Computed values

Compound; Space group; Functional; CBM effective mass [m_e]
Fe₂(SeO₄)₃; P2₁/c; r2SCAN+U; 17.00